layered Y-doped Pca2₁ ZrO2, Y on 12.5% of cation sites filling adjacent cation planes ⊥ b in turn, with compensating vacancies on 3.12% of O sites (mechanically free, Zr28Y4O62 cell, monodomain, long axis as 1, polarization as 3, sign of P taken from the fluorite reference) was studied in LDA (remark: not checked against measurements; the polar phase is strongly distorted), where its e31 equals 3.77 C/m2, its e32 equals 0.10 C/m2, its e15 equals 0.57 C/m2 and its e24 equals 1.20 C/m2.
Within rev-vdW-DF2, the surface reaction CH2CH* → CH2C* + H* on the Al-terminated γ-TiAl(110) surface is found to have a d_TS(C-H), breaking bond of 1.57 Å, an imaginary frequency of the transition state (magnitude, rigid slab) of 924 cm-1, a net QTAIM charge on the adsorbate in the transition state of -2.31 e and a zero-point energy correction to the forward activation energy of -0.13 eV.
aqueous [MoCl(OH)5]²⁻ (octahedral, triplet) was studied in B3LYP-D4/C-PCM with no outer waters, where its maximum harmonic vibrational wavenumber equals 3787 cm-1.
Within rev-vdW-DF2//r2SCAN+rVV10, the etch step (*O)3Si(CF3) + HCl(g) → (*O)3SiCl + CHF3(g) (HCl replacing CF3) on single-silanol-terminated (101) surface of α-cristobalite SiO2 with a hydroxyl density of 4.9 nm⁻² (in-plane cell area of 1.63 nm²) (remark: not checked against measurements) is found to have an energy change on adsorption of the intact reactant (negative if bound) of -0.25 eV, an E_rxn (non-interacting products minus non-interacting reactants) of -1.23 eV, an adsorbed product complex energy with respect to the isolated reactants of -1.54 eV and an E_des of the gaseous product of 0.32 eV.
Within HSE06, interstitial O near the interface of amorphous SiO2 on amorphous InGaZnO4 (model 2) (1.1 Å into the amorphous InGaZnO4 from interface 2, bonded to 2 In + 1 Zn at charge +2, bonded to 2 In + 1 Zn at charge -2) (remark: one site in one model; the defect moves or rebonds away from this site) is found to have a total spin magnetization in charge state +1 of 1 μ_B, a shortest bond length of the O atom, to Zn, charge state +1 of 1.955 Å, a Q(O) from IAO analysis, charge state +1 of -0.99 e and a largest Hirshfeld-projected spin on any one atom, an O atom, charge state +1 of 0.58 μ_B.
The band of the umbrella of CH3 bonded to C (one mode per cell) at the reacting site after the step OH* + EtSH → SEt* + H2O on (-111) facet of monoclinic HfO2 hydroxylated to 2.3 terminal and 2.3 bridging OH sites per nm² (simulation cell of 1.3 nm²) was studied in PBEsol (remark: not checked against measurements; the product may have lower forms; rough, from few k-points), where its sum of the two in-plane components of the infrared intensity per cell equals 4.6 km/mol.
Within r2SCAN+rVV10, an unsupported (001) nanosheet comprising 6 cationic layers of orthorhombic Pca21-Hf0.5Zr0.5O2 (polar axis c, Hf and Zr in alternate planes, at -1.5% biaxial strain, bare, faces named by its polarization as cut) (remark: not checked against measurements; the film left that phase as it relaxed, and what it became depends on the search) is found to have an average bond length of 2-fold coordinated O at the negative polar surface of 2.02 Å, a mean atoms-in-molecules (AIM) charge per O atom bonded to 2 cations at the negative (P−) polar face of -1.28 e, an average bond length of 3-fold coordinated O at the negative polar surface of 2.05 Å, a mean atoms-in-molecules (AIM) charge per O atom bonded to 3 cations at the negative (P−) polar face of -1.27 e, an average bond length of 4-fold coordinated O at the negative polar surface of 2.23 Å and a mean atoms-in-molecules (AIM) charge per O atom bonded to 4 cations at the negative (P−) polar face of -1.36 e.
The reaction aniline → NHPh* + H* (dissociative adsorption) on bare Co(0001) surface (surface supercell of 0.84 nm²) was studied in transition-state theory on rev-vdW-DF2//r2SCAN+rVV10 (remark: r2SCAN+rVV10 missed its lab check on barriers), where its log10 k (s⁻¹) for barrier crossing from the adsorbed state, 100 °C equals 4.3, its log10 k (s⁻¹) for barrier crossing from the adsorbed state, 200 °C equals 6.2, its log10 k (s⁻¹) for barrier crossing from the adsorbed state, 300 °C equals 7.4 and its log10 k (s⁻¹) for barrier crossing from the adsorbed state, 400 °C equals 8.3.
the reaction TiCl4(g) + 7/2 [AlH(CH3)2]2(g) → TiAl2(s) + 4 Al(CH3)2Cl(g) + AlH2(CH3)(g) + 5 CH4(g) was studied in ωB97M-V with measured sublimation enthalpies and rev-vdW-DF2's formation energy of the solid (remark: this method missed its lab check), where its ΔH_r at 298 K equals -2.32 eV.
Within r2SCAN molecular dynamics, the recoil ejection of O from the surface of initially bare TiN(100), then modified (N replaced by 2 O: 5.6 per nm²) (11.93 eV O recoil perpendicular to and away from the surface, site 0.02 Å below the outermost atom, 2 O–Ti surface bonds, cell area 0.71 nm², 0 K, one run) is found to have a local magnetic moment in the atomic spheres of the O at 43.87 fs of 1.16 μ_B, a local magnetic moment in the atomic spheres of the O at 53.8 fs of 1.20 μ_B and a local magnetic moment in the atomic spheres of the O at 64.36 fs of 1.20 μ_B.
A vacancy of Mg next to a vacancy of O in MgO (space group Fm-3m) (charge -1, spin 1/2, about C4v symmetry, nucleus: O with 5 Mg at 1.99 to 2.06 Å, 4.81 Å from the atom with the most spin, mean of 4 alike) was studied in PBEsol on HSE06 geometries, where its isotropic hyperfine parameter a for ¹⁷O equals -8.66 MHz, its b(¹⁷O) in A∥ = a + 2b equals -1.52 MHz, its ¹⁷O quadrupole coupling constant equals 1.24 MHz and its local spin population from Voronoi analysis equals 0.014 electrons.
Diffusion of interstitial H in NbC (space group Fm-3m) (excl. tunneling effects) was studied in r2SCAN + harmonic transition-state theory (remark: not checked against measurements; the barrier differs much at the rougher settings that chose the path; most of the impurity would be trapped at vacancies, so a measured diffusivity would be lower), where its log₁₀ D (D in m²/s) at 100 °C equals -12.6, its log₁₀ D (D in m²/s) at 400 °C equals -9.8, its log₁₀ D (D in m²/s) at 800 °C equals -8.4, its activation energy for diffusion from the Arrhenius slope at 400 °C equals 0.48 eV and its common logarithm of the diffusion frequency factor D₀ in m²/s at 400 °C equals -6.2.